Calculated properties

Formula; System; Functional; Remark; Result
amorphous Ga-Zn mixed oxide with a molar Ga-to-Zn ratio of 1:1; O atom (bonded to 1 Ga and 2 Zn at 1.80 to 1.95 Å) (the 2nd highest in coupling of 3 such), defect-free quenched configuration #6; r2SCAN; "such values missed their lab check; a learned potential made the glass"; "¹⁷O QCC (C_Q) 4.73 MHz; η (EFG) 0.34"
amorphous In-Ga mixed oxide with a molar In-to-Ga ratio of 3:1; "O atom (neighbours Ga at 1.88 Å (which has 4 O), In at 2.09 Å (5 O), In at 2.15 Å (5 O); 2.45 Å from the defect) at an O vacancy holding one H (charge +1; as H on metal; the missing O was bonded to 3 In and 1 Ga; nearest metals Ga at 1.8 Å, In at 2.2 Å, In at 2.3 Å, In at 2.8 Å and Ga at 3.4 Å)"; HSE06 on r2SCAN geometries; "such values missed their lab check; a learned potential made the glass"; "¹⁷O QCC (C_Q) 6.01 MHz; η (EFG) 0.38"
amorphous In-Ga-Zn-O (In:Ga:Zn = 3:1:2); "O atom (bonded to 1 In and 2 Ga; 3.93 Å from the defect) at an O vacancy holding one H (charge -1; as H on metal; the missing O was bonded to 3 In; nearest metals In at 1.9 Å, In at 2.2 Å, In at 2.2 Å, Zn at 3.5 Å and Zn at 3.5 Å)"; HSE06 on r2SCAN geometries; "such values missed their lab check; a learned potential made the glass; it may ionize in a larger cell; metals trap two of the electrons, and in HSE06 such forms are almost never as stable as charge +1; includes a lasting rearrangement of the glass"; ¹⁷O QCC (C_Q) 4.87 MHz
a-Ga₂O₃; "O atom (bonded to 3 Ga; 3.97 Å from the defect) (the lower in coupling of 2 such) at interstitial H (charge -1; as a hydroxyl; nearest metals Ga at 2.4 Å, Ga at 2.6 Å, Ga at 2.6 Å, Ga at 2.7 Å and Ga at 2.8 Å)"; HSE06 on r2SCAN geometries; "such values missed their lab check; a learned potential made the glass; metals trap two of the electrons; includes a lasting rearrangement of the glass"; ¹⁷O QCC (C_Q) 4.93 MHz
amorphous In-Ga-Zn-O (In:Ga:Zn = 2:1:3); O atom (bonded to 2 In, 1 Ga and 1 Zn at 1.98 to 2.25 Å), defect-free quenched configuration #5; r2SCAN; "such values missed their lab check; a learned potential made the glass"; "¹⁷O QCC (C_Q) -2.17 MHz; η (EFG) 0.55"
amorphous In-Ga-Zn-O (In:Ga:Zn = 3:2:1); "O atom (bonded to 1 In and 2 Zn; 3.25 Å from the defect) at interstitial H (charge -1; as H on metal; nearest metals Ga at 1.6 Å, In at 2.3 Å, Zn at 2.7 Å, In at 2.8 Å and In at 3.3 Å)"; r2SCAN; "such values missed their lab check; a learned potential made the glass; usually not the lowest form at this charge"; "¹⁷O QCC (C_Q) 6.31 MHz; η (EFG) 0.33"
amorphous Ga-Zn mixed oxide with a molar Ga-to-Zn ratio of 1:5; O atom (bonded to 4 Zn at 1.94 to 2.02 Å), defect-free quenched configuration #3; HSE06 on r2SCAN geometries; "such values missed their lab check; a learned potential made the glass"; ¹⁷O QCC (C_Q) -1.34 MHz
amorphous Ga-Zn mixed oxide with a molar Ga-to-Zn ratio of 5:1; "O atom (bonded to 3 Ga; 3.15 Å from the defect) at interstitial H (charge +1; as a hydroxyl; nearest metals Ga at 2.4 Å, Ga at 2.5 Å, Ga at 2.5 Å, Zn at 3.0 Å and Ga at 3.1 Å)"; HSE06 on r2SCAN geometries; "such values missed their lab check; a learned potential made the glass"; ¹⁷O QCC (C_Q) 6.72 MHz
amorphous In-Ga-Zn-O (In:Ga:Zn = 2:3:1); "O atom (bonded to 3 Ga; 2.36 Å from the defect) at interstitial H (charge -1; as H on metal; nearest metals Ga at 1.7 Å, In at 1.9 Å, Ga at 2.8 Å, Ga at 3.0 Å and Ga at 3.0 Å)"; r2SCAN; "such values missed their lab check; a learned potential made the glass; usually not the lowest form at this charge"; "¹⁷O QCC (C_Q) 5.24 MHz; η (EFG) 0.21"
amorphous In-Ga mixed oxide with a molar In-to-Ga ratio of 1:5; "O atom (bonded to 2 In and 2 Ga; 2.98 Å from the defect) at an O vacancy holding two H (charge +2; as one H on metal and a hydroxyl; the missing O was bonded to 1 In and 2 Ga; nearest metals Ga at 1.8 Å, Ga at 1.9 Å, In at 2.3 Å, Ga at 3.1 Å and Ga at 3.3 Å)"; r2SCAN; "such values missed their lab check; a learned potential made the glass; the sign means little, as η is near 1"; "¹⁷O QCC (C_Q) 1.81 MHz; η (EFG) 0.98"
amorphous In-Zn mixed oxide with a molar In-to-Zn ratio of 2:1; "O atom (bonded to 2 In and 1 Zn; 3.02 Å from the defect) at an O vacancy holding one H (charge +1; as H on metal; the missing O was bonded to 3 In and 1 Zn; nearest metals In at 2.1 Å, In at 2.2 Å, In at 2.5 Å, Zn at 2.7 Å and In at 3.6 Å)"; LAK on r2SCAN geometries; "such values missed their lab check; a learned potential made the glass; includes a lasting rearrangement of the glass"; ¹⁷O QCC (C_Q) 4.38 MHz
amorphous In-Ga mixed oxide with a molar In-to-Ga ratio of 1:1; "O atom (bonded to 2 In and 1 Ga; 2.94 Å from the defect) at an O vacancy (charge 0; the missing O was bonded to 2 In and 1 Ga; nearest metals Ga at 1.6 Å, In at 2.0 Å, In at 2.3 Å, In at 3.6 Å and In at 3.7 Å)"; HSE06 on r2SCAN geometries; "such values missed their lab check; a learned potential made the glass"; ¹⁷O QCC (C_Q) 6.21 MHz
amorphous In-Ga-Zn-O (In:Ga:Zn = 2:1:2); "O atom (bonded to 1 In, 1 Ga and 1 Zn; 3.05 Å from the defect) at interstitial H (charge -1; as a hydroxyl; nearest metals Zn at 2.4 Å, In at 2.5 Å, Zn at 2.6 Å, Zn at 3.0 Å and In at 3.0 Å)"; r2SCAN; "such values missed their lab check; a learned potential made the glass; it may ionize in a larger cell; metals trap two of the electrons, and in HSE06 such forms are almost never as stable as charge +1; includes a lasting rearrangement of the glass"; "¹⁷O QCC (C_Q) 5.13 MHz; η (EFG) 0.42"
amorphous In-Ga mixed oxide with a molar In-to-Ga ratio of 2:1; O atom (bonded to 3 In and 1 Ga at 1.90 to 2.32 Å), defect-free quenched configuration #7; HSE06 on r2SCAN geometries; "such values missed their lab check; a learned potential made the glass"; ¹⁷O QCC (C_Q) -2.91 MHz
amorphous In-Zn mixed oxide with a molar In-to-Zn ratio of 1:1; "O atom (bonded to 2 In and 2 Zn; 3.93 Å from the defect) at an O vacancy with one H 2.0 Å away (charge -1; as H on metal; the missing O was bonded to 3 In and 1 Zn; the metals nearest to the vacant site are Zn at 1.5 Å, In at 2.0 Å, In at 2.3 Å, In at 2.8 Å and In at 3.0 Å)"; r2SCAN; "such values missed their lab check; a learned potential made the glass; it may ionize in a larger cell; metals trap two of the electrons, and in HSE06 such forms are almost never as stable as charge +1"; "¹⁷O QCC (C_Q) 2.70 MHz; η (EFG) 0.63"
amorphous In-Ga-Zn-O (In:Ga:Zn = 1:1:2); "O atom (bonded to 1 Ga and 2 Zn; 3.43 Å from the defect) at an O vacancy with one H 4.3 Å away (charge -1; as H on metal; the missing O was bonded to 2 In and 2 Zn; the metals nearest to the vacant site are In at 1.7 Å, Zn at 1.9 Å, Zn at 2.0 Å, Zn at 2.6 Å and Zn at 3.3 Å)"; r2SCAN; "such values missed their lab check; a learned potential made the glass; it may ionize in a larger cell; metals trap two of the electrons, and in HSE06 such forms are almost never as stable as charge +1; includes a lasting rearrangement of the glass"; "¹⁷O QCC (C_Q) 4.17 MHz; η (EFG) 0.57"
amorphous In-Zn mixed oxide with a molar In-to-Zn ratio of 1:5; "O atom (bonded to 2 In and 2 Zn; 3.12 Å from the defect) at two interstitial H from a split H2 (charge 0; as one H on metal and a hydroxyl; the metals nearest to either H are Zn at 1.7 Å, Zn at 1.7 Å, Zn at 2.3 Å, Zn at 2.4 Å and Zn at 2.6 Å)"; LAK on r2SCAN geometries; "such values missed their lab check; a learned potential made the glass"; ¹⁷O QCC (C_Q) 2.49 MHz
amorphous In-Ga-Zn-O (In:Ga:Zn = 5:1:3); "O atom (bonded to 3 In; 3.57 Å from the defect) at an O vacancy holding one H (charge -1; as H on metal; the missing O was bonded to 2 In and 2 Zn; nearest metals In at 1.6 Å, In at 2.0 Å, Zn at 2.1 Å, Zn at 3.2 Å and Zn at 3.5 Å)"; LAK on r2SCAN geometries; "such values missed their lab check; a learned potential made the glass; metals trap two of the electrons, and in HSE06 such forms are almost never as stable as charge +1"; ¹⁷O QCC (C_Q) 4.02 MHz
amorphous In-Ga-Zn-O (In:Ga:Zn = 10:1:1); O atom (bonded to 1 In and 2 Ga at 1.87 to 2.07 Å), defect-free quenched configuration #6; HSE06 on r2SCAN geometries; "such values missed their lab check; a learned potential made the glass"; ¹⁷O QCC (C_Q) 6.13 MHz
amorphous Ga-Zn mixed oxide with a molar Ga-to-Zn ratio of 2:1; "O atom (bonded to 2 Ga and 1 Zn; 3.84 Å from the defect) at interstitial H (charge -1; as H on metal; nearest metals Ga at 1.5 Å, Ga at 2.5 Å, Ga at 2.8 Å, Ga at 3.0 Å and Ga at 3.1 Å)"; LAK on r2SCAN geometries; "such values missed their lab check; a learned potential made the glass; usually not the lowest form at this charge"; ¹⁷O QCC (C_Q) 5.30 MHz
amorphous Ga-Zn oxide (Ga:Zn = 1:2); "O atom (bonded to 1 Ga and 2 Zn; 3.41 Å from the defect) at interstitial H (charge -1; as a hydroxyl; nearest metals Ga at 2.5 Å, Zn at 2.6 Å, Ga at 2.7 Å, Zn at 2.7 Å and Zn at 2.7 Å)"; LAK on r2SCAN geometries; "such values missed their lab check; a learned potential made the glass; metals trap two of the electrons, and in HSE06 such forms are almost never as stable as charge +1"; ¹⁷O QCC (C_Q) 3.81 MHz
amorphous In-Ga-Zn-O (In:Ga:Zn = 1:4:1); "O atom (bonded to 1 Ga and 2 Zn; 1.92 Å from the defect) at interstitial H (charge +1; as a hydroxyl; nearest metals Ga at 2.4 Å, Zn at 2.5 Å, In at 2.6 Å, In at 2.8 Å and Zn at 3.4 Å)"; LAK on r2SCAN geometries; "such values missed their lab check; a learned potential made the glass"; ¹⁷O QCC (C_Q) -2.63 MHz
a-InGaZnO₄ model prepared by cooling at 3 K/ps; "O atom (bonded to 1 In, 1 Ga and 1 Zn; to 1 In, 2 Ga and 1 Zn without the defect; 1.82 Å from the defect) at interstitial H (charge +1; as a hydroxyl; nearest metals Ga at 2.3 Å, Ga at 2.6 Å, In at 2.8 Å, Zn at 2.9 Å and In at 3.0 Å)"; LAK on r2SCAN geometries; "such values missed their lab check; a learned potential made the glass; includes a lasting rearrangement of the glass"; ¹⁷O QCC (C_Q) -2.96 MHz
amorphous In-Zn mixed oxide with a molar In-to-Zn ratio of 1:2; "O atom (bonded to 1 In and 3 Zn; 4.00 Å from the defect) at interstitial H (charge +1; as a hydroxyl; nearest metals Zn at 2.4 Å, Zn at 2.5 Å, Zn at 2.6 Å, Zn at 2.7 Å and In at 2.7 Å)"; r2SCAN; "such values missed their lab check; a learned potential made the glass"; "¹⁷O QCC (C_Q) -2.89 MHz; η (EFG) 0.81"
amorphous In-Zn mixed oxide with a molar In-to-Zn ratio of 1:3; "O atom (bonded to 1 In and 3 Zn; 3.82 Å from the defect) at interstitial H (charge -1; as a hydroxyl; nearest metals Zn at 2.4 Å, Zn at 2.4 Å, Zn at 2.7 Å, Zn at 2.8 Å and Zn at 2.9 Å)"; LAK on r2SCAN geometries; "such values missed their lab check; a learned potential made the glass; it may ionize in a larger cell; metals trap two of the electrons, and in HSE06 such forms are almost never as stable as charge +1; includes a lasting rearrangement of the glass"; ¹⁷O QCC (C_Q) 2.50 MHz
amorphous In-Ga-Zn-O (In:Ga:Zn = 1:3:6); "O atom (bonded to 4 Zn; 3.20 Å from the defect) at interstitial H (charge +1; as a hydroxyl; nearest metals Zn at 2.3 Å, Zn at 2.4 Å, Zn at 2.8 Å, Zn at 2.9 Å and In at 2.9 Å)"; HSE06 on r2SCAN geometries; "such values missed their lab check; a learned potential made the glass"; ¹⁷O QCC (C_Q) -1.06 MHz
amorphous In-Ga-Zn-O (In:Ga:Zn = 3:1:1); "O atom (bonded to 2 In and 2 Ga; to 2 In and 1 Ga without the defect; 3.71 Å from the defect) at an O vacancy with one H 2.1 Å away (charge -1; as H on metal; the missing O was bonded to 1 In and 3 Zn; the metals nearest to the vacant site are Zn at 1.6 Å, Zn at 1.9 Å, In at 2.0 Å, Zn at 2.7 Å and Zn at 3.3 Å)"; HSE06 on r2SCAN geometries; "such values missed their lab check; a learned potential made the glass; it may ionize in a larger cell; metals trap two of the electrons, and in HSE06 such forms are almost never as stable as charge +1"; ¹⁷O QCC (C_Q) 2.23 MHz
amorphous In-Ga-Zn-O (In:Ga:Zn = 5:1:6); "O atom (bonded to 1 In and 3 Zn; 3.45 Å from the defect) at an O vacancy holding one H (charge -1; as H on metal; the missing O was bonded to 2 In and 1 Ga; nearest metals Ga at 1.6 Å, In at 1.7 Å, In at 2.4 Å, Zn at 3.3 Å and Zn at 3.7 Å)"; HSE06 on r2SCAN geometries; "such values missed their lab check; a learned potential made the glass; it may ionize in a larger cell; metals trap two of the electrons, and in HSE06 such forms are almost never as stable as charge +1"; ¹⁷O QCC (C_Q) -3.28 MHz
amorphous In-Ga-Zn-O (In:Ga:Zn = 2:1:1); "O atom (bonded to 2 In and 1 Zn; 3.08 Å from the defect) at an O vacancy (charge +2; the missing O was bonded to 2 Ga and 1 Zn; nearest metals Ga at 1.8 Å, Zn at 1.9 Å, Ga at 2.7 Å, Ga at 2.7 Å and Ga at 3.4 Å)"; HSE06 on r2SCAN geometries; "such values missed their lab check; a learned potential made the glass"; ¹⁷O QCC (C_Q) 4.88 MHz